First-principles data

Pbca ZnSb(010) on F-43m InP(110)
functional: r2SCAN+rVV10 with HSE06 band edges
valence offset (film less substrate): 0.780 eV